DFT results

1. wet-etch step in which aqueous OH⁻ breaks the SiF-Si dimer backbond of the H-capped Si9 cage cut from Si(100), extra explicit waters: 3, etchant: 1 M, mechanism: associative: ωB97M-V/C-PCM//B3LYP-D4 (remark: this method missed its lab check) activation free energy at 25 °C (largest rise from the reactants or any earlier minimum) 41.8 kJ/mol, log10(k_Eyring/s⁻¹) per bond at 25 °C with 1 mol/L etchant 5.5
2. Al–O bond cleavage by H3PO4 in the aluminum silicate cluster model Al(OH)2(H2O)-OSi(OH)3 in aqueous solution, 3 additional explicit water molecules, 1 M etchant, pathway in which the metal first binds the incoming group: PBE0-D3(BJ)/SMD//B3LYP-D4 (remark: this method missed its lab check; the metal has fewer neighbors than in many solids, so may react far more easily than its film; the metal may hold too few waters; ωB97M-V's barriers on metals are below measured ones; forms with a further bridge, which can be much lower, were left out) activation free energy at 25 °C (largest rise from the reactants or any earlier minimum) 34.9 kJ/mol, log10(k_Eyring/s⁻¹) per bond at 25 °C with 1 mol/L etchant 6.7
3. HF-mediated Si–Ge bond hydrolysis in Si(GeH3)(OH)2–GeH3 (SiGe cluster model) in water, 3 extra explicit H2O, [etchant] = 1 M, direct route, no adduct: ωB97M-V/C-PCM//B3LYP-D4 (remark: this method missed its lab check; ωB97M-V's barriers for Ge and SiGe are far above those from measured etch rates) activation free energy at 25 °C (largest rise from the reactants or any earlier minimum) 90.3 kJ/mol, log10(k_Eyring/s⁻¹) per bond at 25 °C with 1 mol/L etchant -3.0
4. Ga-P bond oxidation in an aqueous medium with HO2⁻ as the oxidant (GaP represented by a Ga(OH)2(H2O)-PH2 cluster), explicit solvation by 3 extra H2O, etchant conc. 1 M, nonconcerted oxidation, alternate mechanism to the lowest found: LC-ωPBE-D3(BJ)/SMD//B3LYP-D4 (remark: this method missed its lab check; the metal has fewer neighbors than in many solids, so may react far more easily than its film; the metal may hold too few waters; ωB97M-V's barriers on metals are below measured ones) activation free energy at 25 °C (largest rise from the reactants or any earlier minimum) 122.4 kJ/mol
5. Ga-As bond breaking by OH⁻(aq) in GaAs modeled as a Ga(OH)2(H2O)-AsH2 cluster, 3 further explicit waters, etchant at 1 mol/L, an alternative to the lowest path found, hydrolysis: PBE0-D3(BJ)/SMD//B3LYP-D4 (remark: this method missed its lab check; the metal has fewer neighbors than in many solids, so may react far more easily than its film; the metal may hold too few waters; ωB97M-V's barriers on metals are below measured ones) activation free energy at 25 °C (largest rise from the reactants or any earlier minimum) 108.6 kJ/mol
6. Si-Ge bond breaking by OH⁻(aq) in SiGe modeled as a SiH(SiH3)2-GeH3 cluster, extra explicit waters: 3, etchant: 1 M, mechanism: associative: PBE0-D3(BJ)/SMD//B3LYP-D4 (remark: this method missed its lab check; ωB97M-V's barriers for Ge and SiGe are far above those from measured etch rates) activation free energy at 25 °C (largest rise from the reactants or any earlier minimum) 62.7 kJ/mol, log10(k_Eyring/s⁻¹) per bond at 25 °C with 1 mol/L etchant 1.8
7. aqueous cleavage of the Ge-F bond of [GeF5-F]²⁻ by water (helped by HF), 3 further explicit waters, etchant at 1 mol/L, an alternative to the lowest path found, dissociative path: r²SCAN-D4/SMD//B3LYP-D4 (remark: this method missed its lab check; continuum solvation is poor at so high a charge) activation free energy at 25 °C (largest rise from the reactants or any earlier minimum) 80.1 kJ/mol
8. Sn–O bond scission in Sn(OH)3-OSn(OH)3, a molecular model of SnO2, via acidic hydrolysis with H3O⁺ in water, 1 further explicit water, etchant at 1 mol/L, hydrolysis: LC-ωPBE-D3(BJ)/SMD//B3LYP-D4 (remark: this method missed its lab check; the metal has fewer neighbors than in many solids, so may react far more easily than its film; the metal may hold too few waters; with so few waters the separated reactants lie too high, so the etchant seems too reactive; ωB97M-V's barriers on metals are below measured ones; forms with a further bridge, which can be much lower, were left out) activation free energy at 25 °C (largest rise from the reactants or any earlier minimum) 35.6 kJ/mol, log10(k_Eyring/s⁻¹) per bond at 25 °C with 1 mol/L etchant 6.6
9. Ge-Si bond breaking by OH⁻(aq) in SiGe modeled as a GeH(OH)2-SiH3 cluster, extra explicit waters: 3, etchant: 1 M, mechanism: associative: ωB97M-V/C-PCM//B3LYP-D4 (remark: this method missed its lab check; ωB97M-V's barriers for Ge and SiGe are far above those from measured etch rates) activation free energy at 25 °C (largest rise from the reactants or any earlier minimum) 70.8 kJ/mol, log10(k_Eyring/s⁻¹) per bond at 25 °C with 1 mol/L etchant 0.4
10. aqueous cleavage of the Si-C bond of Si(OH)3-C≡CH (a cluster model of a low-k film, as made or after a plasma) by water, model with 3 extra explicit waters, reacting associatively in pure water: LC-ωPBE-D3(BJ)/SMD//B3LYP-D4 (remark: this method missed its lab check) activation free energy at 25 °C (largest rise from the reactants or any earlier minimum) 110.2 kJ/mol, log10 of the pseudo-first-order Eyring rate constant per bond in s⁻¹ at 25 °C in pure water -6.5
11. the aqueous cleavage of the Si-C bond of Si(CH3)2(OH)-CH3 (a cluster model of a low-k organosilicate) by HF2⁻, 3 further explicit waters, etchant at 1 mol/L, an alternative to the lowest path found, dissociative path: ωB97M-V/C-PCM//B3LYP-D4 (remark: this method missed its lab check; rough, as a constrained structure stands in for a saddle) activation free energy at 25 °C (largest rise from the reactants or any earlier minimum) 190.8 kJ/mol
12. the aqueous cleavage of the Si-Si bond of Si(OSiH3)(SiH3)(OH)-SiH3 (a cluster model of silicon with oxygen) by F⁻, 3 further explicit waters, etchant at 1 mol/L, an alternative to the lowest path found, associative path: r²SCAN-D4/SMD//B3LYP-D4 (remark: this method missed its lab check) activation free energy at 25 °C (largest rise from the reactants or any earlier minimum) 46.1 kJ/mol
13. the aqueous cleavage of the Si-N bond of Si(OH)3-N(SiH3)2 (a cluster model of silicon nitride) by F⁻, 3 further explicit waters, etchant at 1 mol/L, associative path: ωB97M-V/SMD//B3LYP-D4 (remark: this method missed its lab check; ωB97M-V's Si-N barriers are far below those from measured etch rates) activation free energy at 25 °C (largest rise from the reactants or any earlier minimum) 80.1 kJ/mol, log10(k_Eyring/s⁻¹) per bond at 25 °C with 1 mol/L etchant -1.2, log_10 of the per-bond second-order Eyring rate constant (M⁻¹ s⁻¹) at 25 °C in the dilute limit -1.2
14. In–Sb bond scission in In(OH)2(H2O)-SbH2, a molecular model of InSb, via acidic hydrolysis with H3O⁺ in water, microsolvated by 3 additional H2O, c(etchant) = 1 mol/L, bond hydrolysis: PBE0-D3(BJ)/SMD//B3LYP-D4 (remark: this method missed its lab check; the metal has fewer neighbors than in many solids, so may react far more easily than its film; the metal may hold too few waters; ωB97M-V's barriers on metals are below measured ones) activation free energy at 25 °C (largest rise from the reactants or any earlier minimum) 122.9 kJ/mol, log10(k_Eyring/s⁻¹) per bond at 25 °C with 1 mol/L etchant -8.7
15. the aqueous oxidation of the Si-Si bond of SiH3-SiH3 (a cluster model of silicon) by H2O2 with NH3, 3 further explicit waters, etchant at 1 mol/L, its parts already together, an alternative to the lowest path found, multistep oxidation: PBE0-D3(BJ)/SMD//B3LYP-D4 (remark: this method missed its lab check) activation free energy at 25 °C (largest rise from the reactants or any earlier minimum) 79.6 kJ/mol
16. aqueous cleavage of the Si-Cl bond of Si(OSiH3)2(OH)-Cl (a cluster model of SiO2 with leftover Cl) by HF, extra explicit waters: 3, etchant: 1 M, mechanism: associative: ωB97M-V/SMD//B3LYP-D4 (remark: this method missed its lab check) activation free energy at 25 °C (largest rise from the reactants or any earlier minimum) 45.1 kJ/mol, log10(k_Eyring/s⁻¹) per bond at 25 °C with 1 mol/L etchant 4.9, log_10 of the per-bond second-order Eyring rate constant (M⁻¹ s⁻¹) at 25 °C in the dilute limit 4.9
17. the aqueous cleavage of the Si-Si bond of Si(OH)3-SiH3 (a cluster model of silicon) by F⁻, 2 further explicit waters, etchant at 1 mol/L, associative path: PBE0-D3(BJ)/SMD//B3LYP-D4 (remark: this method missed its lab check; B3LYP-D4 and ωB97M-V disagree, so the saddle may be misplaced) activation free energy at 25 °C (largest rise from the reactants or any earlier minimum) 43.7 kJ/mol, log10(k_Eyring/s⁻¹) per bond at 25 °C with 1 mol/L etchant 5.1
18. aqueous cleavage of the Sn-O bond of Sn(OH)3-OZn(OH)(H2O)2 (a cluster model of an oxide of In, Ga, Zn or Sn, such as IGZO or ITO) by water, 3 extra explicit H2O, pure water, hydrolysis reaction: ωB97M-V/SMD//B3LYP-D4 (remark: this method missed its lab check; the metal has fewer neighbors than in many solids, so may react far more easily than its film; the metal may hold too few waters; ωB97M-V's barriers on metals are below measured ones; forms with a further bridge, which can be much lower, were left out) activation free energy at 25 °C (largest rise from the reactants or any earlier minimum) 54.7 kJ/mol, log10 of the pseudo-first-order Eyring rate constant per bond in s⁻¹ at 25 °C in pure water 3.2
19. Si-Ge bond breaking by HF2⁻(aq) in SiGe modeled as a SiH(GeH3)(SiH3)-GeH3 cluster, extra explicit waters: 3, etchant: 1 M, mechanism: associative: LC-ωPBE-D3(BJ)/SMD//B3LYP-D4 (remark: this method missed its lab check; ωB97M-V's barriers for Ge and SiGe are far above those from measured etch rates) activation free energy at 25 °C (largest rise from the reactants or any earlier minimum) 114.3 kJ/mol, log10(k_Eyring/s⁻¹) per bond at 25 °C with 1 mol/L etchant -7.2
20. the aqueous cleavage of the Ga-O bond of [Ga(OH)3-OSi(OH)3]⁻ (a cluster model of a silicate of Ga) by OH⁻, 3 further explicit waters, etchant at 1 mol/L, hydrolysis: LC-ωPBE-D3(BJ)/SMD//B3LYP-D4 (remark: this method missed its lab check; continuum solvation is poor at so high a charge; the metal has fewer neighbors than in many solids, so may react far more easily than its film; the metal may hold too few waters; ωB97M-V's barriers on metals are below measured ones; forms with a further bridge, which can be much lower, were left out) activation free energy at 25 °C (largest rise from the reactants or any earlier minimum) 41.2 kJ/mol, log10(k_Eyring/s⁻¹) per bond at 25 °C with 1 mol/L etchant 5.6
21. Si–Br bond scission by OH⁻(aq) in the SiH(SiH3)2–Br cluster representing a halogen-etched Si surface, 3 extra explicit H2O, [etchant] = 1 M, direct route, no adduct: PBE0-D3(BJ)/SMD//B3LYP-D4 (remark: this method missed its lab check; rough, as its top isn't a saddle) activation free energy at 25 °C (largest rise from the reactants or any earlier minimum) 38.0 kJ/mol, log10(k_Eyring/s⁻¹) per bond at 25 °C with 1 mol/L etchant 6.1
22. aqueous cleavage of the Si-As bond of Si(OH)3-AsH2 (a cluster model of arsenic-doped silicon) by HF2⁻, extra explicit waters: 3, etchant: 1 M, mechanism: associative: LC-ωPBE-D3(BJ)/SMD//B3LYP-D4 (remark: this method missed its lab check) activation free energy at 25 °C (largest rise from the reactants or any earlier minimum) 62.6 kJ/mol, log10(k_Eyring/s⁻¹) per bond at 25 °C with 1 mol/L etchant 1.8
23. breaking of the silicon-silicon bond in Si(SiH3)F2-SiH3 (a molecular model of silicon) by the H2F3⁻ ion in water, extra explicit waters: 3, etchant: 1 M, mechanism: associative: r²SCAN-D4/SMD//B3LYP-D4 (remark: this method missed its lab check; rough, as its top isn't a saddle) activation free energy at 25 °C (largest rise from the reactants or any earlier minimum) 66.2 kJ/mol, log10(k_Eyring/s⁻¹) per bond at 25 °C with 1 mol/L etchant 1.2
24. Si-N cleavage reaction in the SiN_x wet etch by aqueous H3PO4 (model cluster Si(NH2)F2-N(SiH3)2), extra explicit waters: 3, etchant: 1 M, mechanism: associative: r²SCAN-D4/SMD//B3LYP-D4 (remark: this method missed its lab check; ωB97M-V's Si-N barriers are far below those from measured etch rates) activation free energy at 25 °C (largest rise from the reactants or any earlier minimum) 32.3 kJ/mol, log10(k_Eyring/s⁻¹) per bond at 25 °C with 1 mol/L etchant 7.1
25. the aqueous cleavage of the Si-Si bond of Si(SiH3)2(OH)-SiH3 (a cluster model of silicon) by HF, 6 further explicit waters, etchant at 1 mol/L, an alternative to the lowest path found, associative path: ωB97M-V/C-PCM//B3LYP-D4 (remark: this method missed its lab check) activation free energy at 25 °C (largest rise from the reactants or any earlier minimum) 106.1 kJ/mol
26. the aqueous cleavage of the Si-O bond of Si(OSiH3)3-OSiH3 (a cluster model of SiO2) by H3PO4, 3 further explicit waters, etchant at 1 mol/L, associative path: LC-ωPBE-D3(BJ)/SMD//B3LYP-D4 (remark: this method missed its lab check) activation free energy at 25 °C (largest rise from the reactants or any earlier minimum) 75.1 kJ/mol, log10(k_Eyring/s⁻¹) per bond at 25 °C with 1 mol/L etchant -0.4
27. wet-etch step in which NH3 in water breaks the Si-F bond of SiF3-F, extra explicit waters: 3, etchant: 1 M, mechanism: associative: r²SCAN-D4/SMD//B3LYP-D4 (remark: this method missed its lab check) activation free energy at 25 °C (largest rise from the reactants or any earlier minimum) 73.8 kJ/mol, log10(k_Eyring/s⁻¹) per bond at 25 °C with 1 mol/L etchant -0.1
28. Si(OH)3-SiH2OH + HO2⁻ reaction in water (Si–Si bond oxidation, silicon cluster model), stepwise oxidative pathway, 1 M etchant, 3 added explicit waters: ωB97M-V/C-PCM//B3LYP-D4 (remark: this method missed its lab check; rough, as its top isn't a saddle) activation free energy at 25 °C (largest rise from the reactants or any earlier minimum) 30.4 kJ/mol, log10(k_Eyring/s⁻¹) per bond at 25 °C with 1 mol/L etchant 7.5
29. oxidation of the Si–H bond in the silicon cluster model Si(SiH3)F2–H by HO2⁻ in aqueous solution, stepwise oxidative pathway, 1 M etchant, 3 added explicit waters: r²SCAN-D4/SMD//B3LYP-D4 (remark: this method missed its lab check) activation free energy at 25 °C (largest rise from the reactants or any earlier minimum) 20.1 kJ/mol, log10(k_Eyring/s⁻¹) per bond at 25 °C with 1 mol/L etchant 9.3
30. the aqueous cleavage of the Si-N bond of Si(NH2)2-NH in the ring Si(NH2)2NH(SiH2NH)2 (a cluster model of silicon nitride) by H3PO4, 3 further explicit waters, etchant at 1 mol/L, associative path: ωB97M-V/SMD//B3LYP-D4 (remark: this method missed its lab check; ωB97M-V's Si-N barriers are far below those from measured etch rates) activation free energy at 25 °C (largest rise from the reactants or any earlier minimum) 13.8 kJ/mol, log10(k_Eyring/s⁻¹) per bond at 25 °C with 1 mol/L etchant 10.4
31. the aqueous cleavage of the Si-C bond of Si(CH3)2(OH)-CH3 (a cluster model of a low-k organosilicate) by OH⁻, 3 further explicit waters, etchant at 1 mol/L, an alternative to the lowest path found, associative path: PBE0-D3(BJ)/SMD//B3LYP-D4 (remark: this method missed its lab check) activation free energy at 25 °C (largest rise from the reactants or any earlier minimum) 152.6 kJ/mol
32. aqueous cleavage of the Si-O bond of Si(OSi(OH)3)(OH)2-OSi(OH)3 (a cluster model of SiO2) by HF2⁻, extra explicit waters: 3, etchant: 1 M, mechanism: associative: ωB97M-V/SMD//B3LYP-D4 (remark: this method missed its lab check) activation free energy at 25 °C (largest rise from the reactants or any earlier minimum) 42.6 kJ/mol, log10(k_Eyring/s⁻¹) per bond at 25 °C with 1 mol/L etchant 5.3, log_10 of the per-bond second-order Eyring rate constant (M⁻¹ s⁻¹) at 25 °C in the dilute limit 7.7